Computed values

Calculations on rubidium tantalum fluoride (RbTaF3) [No. 221] ((001) plane strained biaxially by -1.5%) with rMGGAC yield a calculated energy gap of 0.00 eV.
Calculations on the Ca-Au-Cu compound Ca4AuCu [No. 97] ((001) plane strained biaxially by -1%) with GGA-PBEsol yield a wavenumber of the lowest-lying optical phonon at the Brillouin zone centre (negative if imaginary) of -38.88 cm^-1.
With PET-MAD-S 1.6 (machine-learned potential), we obtain for CuSn4 [Ccce] (+2% uniaxial strain along [010]) (remark: doubtful) a total energy per atom referenced to zero strain of 2.330 meV/atom and an applied uniaxial stress (σ > 0 for tension) of 1.497 GPa.
With HSEsol, we obtain for CV2 [No. 164] a density of electronic states g(E) within roughly 0.4 eV on either side of the Fermi level of 0.335 states/eV per atom.
Calculations on hexagonal indium(III) nitride (uniaxial [11-20] strain of -0.8%) with GFN1-xTB (tight binding) yield a total energy per atom referenced to zero strain of 0.287 meV/atom and an applied uniaxial stress (σ > 0 for tension) of -0.659 GPa.
Calculations on beryllium zinc mercury telluride (BeZnHgTe3) [No. 9] with HSE yield a calculated minimum direct band gap of 1.909 eV.
Calculations on the Ni-Au-Ga compound Ni2AuGa [No. 123] ((001) plane strained biaxially by +1.2%) with GGA-PBEsol yield a wavenumber of the lowest-lying optical phonon at the Brillouin zone centre (negative if imaginary) of 100.2 cm^-1.
Calculations on TiP2O6F2 [P-3m1] (-0.75% biaxial strain in the (0001) plane) with rVV10 (remark: without LO-TO splitting) yield an ω_max(Γ) of 1123 cm^-1.
Calculations on iron monosilicide [No. 221] with LDA (remark: doubtful: the average over energy may be far from the value at the Fermi level itself, and can even change the other way) yield a density of electronic states g(E) within roughly 0.4 eV on either side of the Fermi level of 0.477 states/eV per atom.
With GGA-PBEsol, we obtain for SrCuSeF [No. 129] a bulk elastic modulus of 68 GPa.
Calculations on ZnAlSbTe [No. 160] (uniaxial [1-100] strain of -2%) with HSE yield a calculated minimum direct band gap of 1.953 eV.
With B1WC, we obtain for AgC2N3 [Pnma] a calculated minimum direct band gap of 5.057 eV.